DFT results

AlN, Si–N defect pair (Si$_{Al}$–N$_{i}$), charge +1, spin 1/2, about Cs symmetry, nucleus: Al with 4 N at 1.87 to 1.89 Å, 4.21 Å from the atom with the most spin, mean of 2 alike by PBEsol on HSE06 geometries (remark: the sign means little, as η is near 1) → e²qQ/h of ²⁷Al 1.01 MHz